Formula, Symmetry, Case, Functional, Remark, Result
rhombohedral ordered Mg0.5Zn0.5Te, No. 160, -, r2SCAN, -, volume 31.1 Å³ per atom
trigonal CoNi3Cu8, No. 164, -, OFR2, -, net magnetic moment 0.23 μB per atom
tetragonal Mg3BN3 (magnesium boron nitride), No. 123, "ε_[110] = +2.4%, uniaxial", PBEsol, -, "energy relative to the unstrained cell 2.515 meV/atom; uniaxial stress, positive in tension 3.147 GPa"
In3SbSe2, Immm, at 0.5 GPa, LDA, -, lowest optical phonon at the zone centre (negative if imaginary) 46.99 cm⁻¹
tetragonal In2SiO, No. 122, -, HISS, -, density of states within about 0.2 eV of the Fermi level 0.039 states/eV per atom
trigonal ReTiMoS6, No. 156, -, rVV10, -, elastic constant C33 59.01 GPa; elastic constant C44 15.59 GPa; largest spin moment on one atom 0.279 μB; Poisson's ratio (Hill average) 0.292
orthorhombic Ti2WGe2Si4, No. 21, -, BEEF-vdW, -, formation energy -0.36 eV per atom
Sc2MoGa5, I4mm, -, PBEsol, -, bulk modulus 113 GPa
rhombohedral ordered Mg0.2Hg0.2Zn0.6Se, No. 160, -, HSE06, -, density 5.415 g/cm³; mean distance to the nearest neighbour 2.499 Å; lattice constant a 4.128 Å; lattice constant c 50.87 Å; mean distance from the Se site to its 4 nearest neighbours 2.535 Å
monoclinic Ti2TaMoC4, No. 10, -, PET-OMat-S (machine-learned potential), -, formation energy -0.65 eV per atom
MgZnO2, P4/mmm, -0.5% uniaxial strain along [110], r2SCAN, -, mean transverse strain 0.157 %
orthorhombic VNbP2, No. 26, -, PBEsol+DMFT, -, largest lasting moment of a d shell in the paramagnet 0.247 μB; largest instantaneous moment of a d shell 1.878 μB; mass enhancement of the quasiparticles 1.244
hexagonal BBr3 (boron tribromide), No. 176, under 1 GPa, PET-OMAD-S+D3(BJ) (machine-learned potential), without LO-TO splitting, highest zone-center phonon frequency 799 cm⁻¹
tetragonal La2NiGa, No. 123, -, HSE06, -, volume 24.6 Å³ per atom
hexagonal SrCd5, No. 191, -, LDA, -, lowest optical phonon at the zone centre (negative if imaginary) 30.71 cm⁻¹
CuAuSn, I4/mmm, +0.5% biaxial strain in the (001) plane, r²SCAN+SOC, -, volume 18.1 Å³ per atom
monoclinic Li4Sr3Ge2N6, No. 12, -, HSE06, -, calculated band gap 3.44 eV
tetragonal TiSi (titanium monosilicide), No. 123, -, r2SCAN, -, lowest optical phonon at the zone centre (negative if imaginary) 227.2 cm⁻¹
MgTiF6, Fm-3m, -, LDA, -, shear modulus (Hill average) 46.16 GPa; Young's modulus (Hill average) 119.1 GPa; elastic constant C11 237.3 GPa; elastic constant C12 23.60 GPa; elastic constant C44 24.21 GPa
ZnGePAs, Cc, -, HSE06, -, highest zone-centre vibration of the computed cell 384.8 cm⁻¹
LuSnSbTe4, R3m, -, HSE06, doubtful: it includes the strain energy of another functional's geometry, formation energy -0.66 eV per atom
eta-Ti3N2, No. 166, under 4.5 GPa, r2SCAN, -, volume 10.9 Å³ per atom
monoclinic BiAsSe, No. 12, under 1 GPa, HSE06+D3(BJ), without LO-TO splitting, highest zone-center phonon frequency 231 cm⁻¹
cubic Pd3Ga, No. 221, -, MACE-MPA-0 (machine-learned potential), without LO-TO splitting, highest zone-center phonon frequency 199 cm⁻¹
rhombohedral Y2B, No. 166, -, HSE06, -, density of states within about 0.2 eV of the Fermi level 0.774 states/eV per atom; mean Fermi velocity 2.634 10⁵ m/s
orthorhombic Sn2Pb2CGe3, No. 25, -, optB86b-vdW, -, density of states within about 0.2 eV of the Fermi level 0.220 states/eV per atom
monoclinic SrPdZnGa, No. 8, -, vdW-DF2, -, volume 25.1 Å³ per atom
W3Pt6CoCu2, Cmmm, -, PBEsol+DMFT, -, largest lasting moment of a d shell in the paramagnet 1.850 μB; largest instantaneous moment of a d shell 1.977 μB
ZrSi3CGe3, Pmm2, -, r2SCAN, -, formation energy 0.04 eV per atom
WO3, Pm-3m, +3.6% biaxial strain in the (111) plane, SevenNet-l3i5 (machine-learned potential), -, lowest optical phonon at the zone centre (negative if imaginary) -179.2 cm⁻¹
rhombohedral Al4NP2As, No. 160, under 6 GPa, CHGNet 0.3.0 (machine-learned potential), doubtful: it relaxed to a cell whose proportions differ from the given one's by over 8%, lowest optical phonon at the zone centre (negative if imaginary) 45.00 cm⁻¹
tetragonal Al4NSb3, No. 121, "ε_[110] = +4.5%, uniaxial", r²SCAN+SOC, -, volume 23.3 Å³ per atom